Relaxed structures from a DFT study of a neutral Al atom on Ga's site in clean GaP(110)

They can include metastable forms and reference structures, such as a clean host or a free molecule. Learned potentials proposed many of the starting structures, and made any amorphous part.

A slab (AlGa53H12P54), relaxed in r2SCAN+rVV10 with the first 24 atoms held:
120
Lattice="11.5332 0 0 0 10.8736 0 0 0 30" pbc="T T F"
H 1.922 3.625 6
H 5.767 3.625 6
H 9.611 3.625 6
H 1.922 9.062 6
H 5.767 9.062 6
H 9.611 9.062 6
H 0 0.534 6.114
H 3.844 0.534 6.114
H 7.689 0.534 6.114
H 0 5.97 6.114
H 3.844 5.97 6.114
H 7.689 5.97 6.114
P 0 1.359 7.282
P 3.844 1.359 7.282
P 7.689 1.359 7.282
Ga 1.922 2.718 7.282
Ga 5.767 2.718 7.282
Ga 9.611 2.718 7.282
P 0 6.796 7.282
P 3.844 6.796 7.282
P 7.689 6.796 7.282
Ga 1.922 8.155 7.282
Ga 5.767 8.155 7.282
Ga 9.611 8.155 7.282
P 1.922 4.008 9.223
P 5.767 4.008 9.223
P 9.611 4.008 9.223
Ga 0 5.367 9.168
Ga 3.844 5.367 9.168
Ga 7.689 5.367 9.168
P 1.922 9.445 9.223
P 5.767 9.445 9.223
P 9.611 9.445 9.223
Ga 0 10.804 9.168
Ga 3.844 10.804 9.168
Ga 7.689 10.804 9.168
P 0 1.286 11.102
P 3.844 1.286 11.102
P 7.689 1.286 11.102
Ga 1.922 2.646 11.132
Ga 5.767 2.646 11.132
Ga 9.611 2.646 11.132
P 0 6.723 11.102
P 3.844 6.723 11.102
P 7.689 6.723 11.102
Ga 1.922 8.083 11.132
Ga 5.767 8.083 11.132
Ga 9.611 8.083 11.132
P 1.922 4.007 13.046
P 5.767 4.007 13.046
P 9.611 4.007 13.046
Ga 0 5.366 13.032
Ga 3.844 5.366 13.032
Ga 7.689 5.366 13.032
P 1.922 9.444 13.046
P 5.767 9.444 13.046
P 9.611 9.444 13.046
Ga 0 10.802 13.032
Ga 3.844 10.803 13.032
Ga 7.689 10.803 13.032
P 0 1.286 14.96
P 3.844 1.286 14.96
P 7.689 1.286 14.96
Ga 1.922 2.645 14.962
Ga 5.767 2.645 14.962
Ga 9.611 2.645 14.962
P 0 6.723 14.96
P 3.844 6.723 14.96
P 7.689 6.723 14.96
Ga 1.922 8.082 14.962
Ga 5.767 8.082 14.962
Ga 9.611 8.082 14.962
P 1.922 4.01 16.877
P 5.767 4.01 16.878
P 9.611 4.01 16.877
Ga 0 5.37 16.893
Ga 3.844 5.37 16.893
Ga 7.689 5.37 16.893
P 1.922 9.447 16.877
P 5.767 9.447 16.877
P 9.611 9.447 16.877
Ga 0 10.807 16.893
Ga 3.844 10.807 16.893
Ga 7.689 10.807 16.893
P 0 1.276 18.829
P 3.845 1.276 18.828
P 7.689 1.276 18.828
Ga 1.922 2.645 18.786
Ga 5.767 2.646 18.787
Ga 9.611 2.645 18.787
P 0 6.713 18.827
P 3.844 6.714 18.827
P 7.69 6.714 18.827
Ga 1.921 8.083 18.785
Ga 5.767 8.082 18.786
Ga 9.612 8.083 18.785
P 1.922 4.022 20.719
P 5.767 4.021 20.724
P 9.611 4.022 20.719
P 1.923 9.459 20.717
P 5.767 9.459 20.719
P 9.61 9.459 20.717
Ga 0 5.383 20.808
Ga 3.844 5.385 20.805
Ga 7.69 5.385 20.806
Ga 0 10.821 20.81
Ga 3.845 10.822 20.812
Ga 7.689 10.822 20.812
Ga 1.92 2.276 22.247
Ga 9.613 2.276 22.247
Ga 1.922 7.713 22.243
Ga 5.766 7.712 22.243
Ga 9.611 7.713 22.243
Al 5.766 2.27 22.255
P 0 1.144 22.859
P 3.836 1.142 22.86
P 7.697 1.142 22.86
P 0 6.581 22.856
P 3.844 6.58 22.855
P 7.689 6.58 22.855

A slab (AlGa53H12P54), relaxed in r2SCAN+rVV10 with the first 24 atoms held:
120
Lattice="11.5332 0 0 0 10.8736 0 0 0 30" pbc="T T F"
H 1.922 3.625 6
H 5.767 3.625 6
H 9.611 3.625 6
H 1.922 9.062 6
H 5.767 9.062 6
H 9.611 9.062 6
H 0 0.534 6.114
H 3.844 0.534 6.114
H 7.689 0.534 6.114
H 0 5.97 6.114
H 3.844 5.97 6.114
H 7.689 5.97 6.114
P 0 1.359 7.282
P 3.844 1.359 7.282
P 7.689 1.359 7.282
Ga 1.922 2.718 7.282
Ga 5.767 2.718 7.282
Ga 9.611 2.718 7.282
P 0 6.796 7.282
P 3.844 6.796 7.282
P 7.689 6.796 7.282
Ga 1.922 8.155 7.282
Ga 5.767 8.155 7.282
Ga 9.611 8.155 7.282
P 1.922 4.008 9.223
P 5.767 4.008 9.223
P 9.611 4.008 9.223
Ga 0 5.367 9.168
Ga 3.844 5.367 9.168
Ga 7.689 5.367 9.168
P 1.922 9.445 9.223
P 5.767 9.445 9.223
P 9.611 9.445 9.223
Ga 0 10.804 9.168
Ga 3.844 10.804 9.168
Ga 7.689 10.804 9.168
P 0 1.286 11.102
P 3.844 1.286 11.103
P 7.689 1.286 11.102
Ga 1.922 2.646 11.132
Ga 5.767 2.646 11.132
Ga 9.611 2.646 11.132
P 0 6.723 11.102
P 3.844 6.723 11.102
P 7.689 6.723 11.102
Ga 1.922 8.082 11.132
Ga 5.767 8.082 11.132
Ga 9.611 8.083 11.132
P 1.922 4.006 13.046
P 5.767 4.006 13.046
P 9.611 4.007 13.046
Ga 0 5.365 13.032
Ga 3.844 5.365 13.032
Ga 7.689 5.365 13.032
P 1.922 9.443 13.046
P 5.767 9.443 13.046
P 9.611 9.443 13.046
Ga 0 10.802 13.032
Ga 3.844 10.802 13.032
Ga 7.689 10.802 13.032
P 0 1.285 14.96
P 3.844 1.285 14.961
P 7.689 1.285 14.96
Ga 1.922 2.644 14.962
Ga 5.766 2.644 14.962
Ga 9.611 2.644 14.961
P 0 6.722 14.961
P 3.844 6.722 14.96
P 7.689 6.722 14.96
Ga 1.922 8.081 14.963
Ga 5.766 8.081 14.963
Ga 9.611 8.081 14.962
P 1.922 4.008 16.877
P 5.767 4.008 16.877
P 9.611 4.008 16.877
Ga 0 5.368 16.893
Ga 3.844 5.368 16.893
Ga 7.689 5.368 16.893
P 1.922 9.446 16.877
P 5.766 9.446 16.877
P 9.611 9.446 16.876
Ga 0 10.806 16.892
Ga 3.844 10.807 16.895
Ga 7.689 10.806 16.892
P 0 1.274 18.828
P 3.844 1.27 18.836
P 7.689 1.274 18.828
Ga 1.923 2.643 18.784
Ga 5.766 2.643 18.784
Ga 9.611 2.643 18.784
P -0.001 6.712 18.827
P 3.844 6.712 18.826
P 7.689 6.712 18.827
Ga 1.922 8.08 18.785
Ga 5.767 8.08 18.785
Ga 9.611 8.081 18.784
P 1.921 4.024 20.714
P 5.768 4.024 20.714
P 9.611 4.02 20.716
P 1.922 9.455 20.721
P 5.767 9.455 20.721
P 9.611 9.456 20.718
Ga 3.845 5.383 20.807
Ga 7.691 5.384 20.808
Ga 11.532 5.384 20.807
Al 3.845 10.822 20.829
Ga 7.691 10.816 20.809
Ga 11.531 10.816 20.809
Ga 1.918 2.277 22.237
Ga 5.771 2.277 22.237
Ga 9.611 2.275 22.243
Ga 1.919 7.704 22.243
Ga 5.77 7.704 22.243
Ga 9.611 7.708 22.244
P 0 1.143 22.856
P 7.689 1.143 22.856
P 3.844 1.162 22.859
P 3.845 6.576 22.856
P 7.691 6.574 22.86
P 11.531 6.574 22.86

A slab (AlGa53H12P54), relaxed in r2SCAN+rVV10 with the first 24 atoms held:
120
Lattice="11.5332 0 0 0 10.8736 0 0 0 30" pbc="T T F"
H 1.922 3.625 6
H 5.767 3.625 6
H 9.611 3.625 6
H 1.922 9.062 6
H 5.767 9.062 6
H 9.611 9.062 6
H 0 0.534 6.114
H 3.844 0.534 6.114
H 7.689 0.534 6.114
H 0 5.97 6.114
H 3.844 5.97 6.114
H 7.689 5.97 6.114
P 0 1.359 7.282
P 3.844 1.359 7.282
P 7.689 1.359 7.282
Ga 1.922 2.718 7.282
Ga 5.767 2.718 7.282
Ga 9.611 2.718 7.282
P 0 6.796 7.282
P 3.844 6.796 7.282
P 7.689 6.796 7.282
Ga 1.922 8.155 7.282
Ga 5.767 8.155 7.282
Ga 9.611 8.155 7.282
P 1.922 4.008 9.223
P 5.767 4.008 9.222
P 9.611 4.008 9.223
Ga 0 5.367 9.168
Ga 3.844 5.367 9.168
Ga 7.689 5.367 9.168
P 1.922 9.445 9.223
P 5.767 9.445 9.223
P 9.611 9.445 9.223
Ga 0 10.804 9.168
Ga 3.844 10.803 9.168
Ga 7.689 10.803 9.168
P 0 1.286 11.102
P 3.844 1.286 11.102
P 7.689 1.286 11.102
Ga 1.922 2.646 11.132
Ga 5.767 2.646 11.131
Ga 9.611 2.646 11.132
P 0 6.723 11.103
P 3.844 6.723 11.102
P 7.689 6.723 11.102
Ga 1.922 8.082 11.132
Ga 5.767 8.082 11.132
Ga 9.611 8.083 11.132
P 1.922 4.006 13.047
P 5.767 4.006 13.044
P 9.611 4.006 13.047
Ga 0 5.365 13.032
Ga 3.844 5.365 13.032
Ga 7.689 5.365 13.032
P 1.922 9.444 13.046
P 5.767 9.443 13.047
P 9.611 9.444 13.046
Ga 0 10.803 13.032
Ga 3.844 10.802 13.032
Ga 7.689 10.802 13.032
P 0 1.285 14.961
P 3.844 1.285 14.961
P 7.689 1.285 14.961
Ga 1.922 2.644 14.963
Ga 5.767 2.645 14.959
Ga 9.611 2.644 14.963
P 0 6.721 14.961
P 3.843 6.724 14.96
P 7.69 6.724 14.96
Ga 1.921 8.081 14.962
Ga 5.767 8.081 14.963
Ga 9.612 8.082 14.961
P 1.922 4.009 16.878
P 5.767 4.012 16.874
P 9.611 4.009 16.878
Ga 0 5.368 16.894
Ga 3.843 5.371 16.891
Ga 7.69 5.371 16.891
P 1.921 9.444 16.877
P 5.767 9.445 16.878
P 9.612 9.444 16.877
Ga 0 10.805 16.894
Ga 3.843 10.803 16.894
Ga 7.69 10.804 16.894
P 0 1.275 18.829
P 3.844 1.273 18.83
P 7.69 1.273 18.83
Ga 1.921 2.642 18.786
Al 5.767 2.647 18.788
Ga 9.612 2.642 18.786
P 0 6.71 18.83
P 3.845 6.71 18.83
P 7.689 6.71 18.83
Ga 1.923 8.079 18.787
Ga 5.767 8.079 18.787
Ga 9.611 8.079 18.787
P 1.922 4.019 20.72
P 5.767 4.019 20.725
P 9.611 4.019 20.72
P 1.921 9.455 20.72
P 5.767 9.456 20.72
P 9.612 9.455 20.72
Ga 0 5.381 20.811
Ga 3.843 5.382 20.814
Ga 7.691 5.382 20.814
Ga 0 10.818 20.81
Ga 3.843 10.816 20.812
Ga 7.691 10.815 20.812
Ga 1.922 2.271 22.245
Ga 5.767 2.269 22.25
Ga 9.611 2.271 22.245
Ga 1.921 7.709 22.246
Ga 5.767 7.709 22.246
Ga 9.613 7.709 22.246
P 0 1.14 22.859
P 3.843 1.138 22.862
P 7.69 1.138 22.862
P 0 6.576 22.86
P 3.843 6.579 22.861
P 7.69 6.579 22.861

A slab (AlGa53H12P54), relaxed in r2SCAN+rVV10 with the first 24 atoms held:
120
Lattice="11.5332 0 0 0 10.8736 0 0 0 30" pbc="T T F"
H 1.922 3.625 6
H 5.767 3.625 6
H 9.611 3.625 6
H 1.922 9.062 6
H 5.767 9.062 6
H 9.611 9.062 6
H 0 0.534 6.114
H 3.844 0.534 6.114
H 7.689 0.534 6.114
H 0 5.97 6.114
H 3.844 5.97 6.114
H 7.689 5.97 6.114
P 0 1.359 7.282
P 3.844 1.359 7.282
P 7.689 1.359 7.282
Ga 1.922 2.718 7.282
Ga 5.767 2.718 7.282
Ga 9.611 2.718 7.282
P 0 6.796 7.282
P 3.844 6.796 7.282
P 7.689 6.796 7.282
Ga 1.922 8.155 7.282
Ga 5.767 8.155 7.282
Ga 9.611 8.155 7.282
P 1.922 4.008 9.223
P 5.767 4.008 9.223
P 9.611 4.008 9.223
Ga 0 5.367 9.168
Ga 3.844 5.367 9.168
Ga 7.689 5.367 9.168
P 1.922 9.445 9.223
P 5.767 9.445 9.223
P 9.611 9.445 9.223
Ga 0 10.804 9.168
Ga 3.844 10.803 9.167
Ga 7.689 10.804 9.168
P 0 1.286 11.102
P 3.844 1.286 11.101
P 7.689 1.286 11.102
Ga 1.922 2.646 11.132
Ga 5.767 2.646 11.132
Ga 9.611 2.645 11.132
P 0 6.723 11.102
P 3.844 6.723 11.103
P 7.689 6.723 11.102
Ga 1.922 8.083 11.132
Ga 5.767 8.082 11.132
Ga 9.611 8.083 11.132
P 1.921 4.008 13.046
P 5.768 4.008 13.046
P 9.611 4.005 13.046
Ga -0.001 5.365 13.031
Ga 3.844 5.365 13.033
Ga 7.69 5.365 13.031
P 1.922 9.443 13.047
P 5.767 9.443 13.047
P 9.611 9.443 13.047
Ga 0 10.802 13.033
Ga 3.844 10.803 13.029
Ga 7.689 10.802 13.033
P 0 1.285 14.961
P 3.844 1.287 14.958
P 7.689 1.285 14.961
Ga 1.921 2.647 14.961
Ga 5.768 2.647 14.961
Ga 9.611 2.644 14.963
P 3.844 6.722 14.961
P 7.69 6.721 14.96
P 11.532 6.72 14.96
Ga 1.92 8.079 14.962
Ga 5.769 8.079 14.962
Ga 9.611 8.082 14.963
P 1.922 4.009 16.879
P 5.767 4.009 16.879
P 9.611 4.008 16.879
Ga 0 5.369 16.895
Ga 3.844 5.369 16.894
Ga 7.689 5.369 16.895
P 1.92 9.443 16.879
P 5.769 9.443 16.879
P 9.611 9.445 16.878
Al 3.844 10.806 16.895
Ga 7.691 10.805 16.894
Ga 11.531 10.805 16.894
P 0 1.275 18.83
P 3.844 1.277 18.834
P 7.689 1.275 18.83
Ga 1.921 2.646 18.789
Ga 5.767 2.646 18.789
Ga 9.611 2.643 18.787
P -0.001 6.71 18.831
P 3.844 6.711 18.83
P 7.69 6.71 18.831
Ga 1.92 8.078 18.788
Ga 5.769 8.078 18.788
Ga 9.611 8.08 18.787
P 1.922 4.021 20.722
P 5.767 4.021 20.722
P 9.611 4.019 20.721
P 1.923 9.457 20.721
P 5.767 9.457 20.721
P 9.611 9.457 20.72
Ga -0.001 5.381 20.812
Ga 3.845 5.382 20.811
Ga 7.69 5.381 20.813
Ga 0 10.819 20.811
Ga 3.845 10.82 20.816
Ga 7.689 10.819 20.811
Ga 1.922 2.273 22.247
Ga 5.766 2.272 22.247
Ga 9.611 2.272 22.246
Ga 1.922 7.71 22.246
Ga 5.767 7.71 22.246
Ga 9.611 7.71 22.245
P 0 1.14 22.86
P 3.844 1.142 22.864
P 7.689 1.14 22.86
P 0 6.579 22.86
P 3.845 6.578 22.859
P 7.689 6.579 22.86

A slab (AlGa53H12P54), relaxed in r2SCAN+rVV10 with the first 24 atoms held:
120
Lattice="11.5332 0 0 0 10.8736 0 0 0 30" pbc="T T F"
H 1.922 3.625 6
H 5.767 3.625 6
H 9.611 3.625 6
H 1.922 9.062 6
H 5.767 9.062 6
H 9.611 9.062 6
H 0 0.534 6.114
H 3.844 0.534 6.114
H 7.689 0.534 6.114
H 0 5.97 6.114
H 3.844 5.97 6.114
H 7.689 5.97 6.114
P 0 1.359 7.282
P 3.844 1.359 7.282
P 7.689 1.359 7.282
Ga 1.922 2.718 7.282
Ga 5.767 2.718 7.282
Ga 9.611 2.718 7.282
P 0 6.796 7.282
P 3.844 6.796 7.282
P 7.689 6.796 7.282
Ga 1.922 8.155 7.282
Ga 5.767 8.155 7.282
Ga 9.611 8.155 7.282
P 1.921 4.009 9.222
P 5.768 4.009 9.222
P 9.611 4.007 9.223
Ga -0.001 5.367 9.167
Ga 3.844 5.367 9.168
Ga 7.69 5.367 9.167
P 1.922 9.444 9.223
P 5.767 9.444 9.223
P 9.611 9.445 9.223
Ga 0 10.804 9.168
Ga 3.844 10.803 9.165
Ga 7.689 10.804 9.168
P 0 1.286 11.103
P 3.844 1.288 11.099
P 7.689 1.286 11.103
Ga 1.921 2.648 11.131
Ga 5.768 2.648 11.131
Ga 9.611 2.645 11.133
P 3.844 6.722 11.103
P 7.69 6.721 11.103
P 11.532 6.721 11.103
Ga 1.92 8.08 11.132
Ga 5.769 8.08 11.132
Ga 9.611 8.083 11.133
P 1.922 4.006 13.048
P 5.767 4.006 13.048
P 9.611 4.006 13.048
Ga 0 5.365 13.034
Ga 3.844 5.365 13.033
Ga 7.689 5.365 13.034
P 1.92 9.441 13.048
P 5.769 9.441 13.048
P 9.611 9.443 13.048
Al 3.844 10.803 13.034
Ga 7.691 10.801 13.033
Ga 11.531 10.801 13.033
P 0 1.285 14.962
P 3.844 1.288 14.966
P 7.689 1.285 14.963
Ga 1.921 2.647 14.967
Ga 5.768 2.647 14.967
Ga 9.611 2.644 14.964
P 3.844 6.721 14.963
P 7.69 6.72 14.964
P 11.532 6.72 14.964
Ga 1.92 8.079 14.965
Ga 5.769 8.079 14.966
Ga 9.611 8.081 14.964
P 1.921 4.01 16.881
P 5.768 4.01 16.881
P 9.611 4.008 16.88
Ga 3.844 5.369 16.895
Ga 7.69 5.369 16.897
Ga 11.532 5.369 16.897
P 1.922 9.445 16.88
P 5.767 9.445 16.88
P 9.611 9.446 16.879
Ga 0 10.806 16.895
Ga 3.844 10.806 16.899
Ga 7.689 10.805 16.895
P 0 1.274 18.831
P 3.844 1.274 18.833
P 7.689 1.274 18.831
Ga 1.922 2.643 18.788
Ga 5.767 2.643 18.788
Ga 9.611 2.643 18.788
P 0 6.712 18.831
P 3.844 6.711 18.83
P 7.689 6.712 18.831
Ga 1.922 8.08 18.788
Ga 5.767 8.08 18.788
Ga 9.611 8.081 18.788
P 1.922 4.02 20.721
P 5.767 4.02 20.721
P 9.611 4.02 20.721
P 1.922 9.457 20.721
P 5.767 9.457 20.721
P 9.611 9.457 20.721
Ga 0 5.382 20.812
Ga 3.845 5.382 20.811
Ga 7.689 5.381 20.812
Ga 0 10.818 20.812
Ga 3.845 10.818 20.814
Ga 7.689 10.818 20.812
Ga 1.922 2.273 22.246
Ga 5.766 2.273 22.246
Ga 9.611 2.272 22.246
Ga 1.922 7.709 22.246
Ga 5.767 7.709 22.246
Ga 9.611 7.709 22.246
P 0 1.141 22.86
P 3.844 1.142 22.861
P 7.689 1.141 22.86
P 0 6.578 22.86
P 3.845 6.577 22.86
P 7.689 6.578 22.86
